DFT results

hexagonal Sc₆CoSe₂ (P-62m) was studied in r2SCAN meta-GGA, where its log moment slope with log volume equals 2.88 and its hydrostatic bulk modulus equals 78.0 GPa.
Within r2SCAN meta-GGA, tetragonal Ti₅Ge₃ (I4/mcm) is found to have a log moment slope with log volume of 3.14 and a hydrostatic bulk modulus of 132 GPa.